Simulation summary

With r2SCAN meta-GGA, we obtain for TaVGeC in P6_3mc a Fermi-level density of states g(EF) in the presence of SOC of 0.38 per eV per atom.
With r2SCAN meta-GGA, we obtain for Co3Ir in Imm2 an electron occupation of the 3d subshell per cobalt atom of 7.7, a cobalt 3d band centre (filled states only, Fermi level at zero) of -2.67 eV, an electron occupation of the 5d subshell per iridium atom of 8.0 and an iridium 5d band centre (filled states only, Fermi level at zero) of -3.71 eV.
With r2SCAN meta-GGA, we obtain for SrPd7Sb2P2 in C2/m a density of electronic states at εF of 0.44 per eV per atom.
Calculations on KAgScCl6 in C2 with r2SCAN+rVV10 yield an electron density-of-states effective mass of 10 m0, an effective DOS Nc (T = 300 K) of 8.3e+20 per cm³, a ΔE to next CB (same spin) of 3.04 eV, an effective mass of holes of 5.9 m0, an effective hole mass for density of states calculations of 5.6 m0 and a Nv at room temperature of 3.3e+20 per cm³.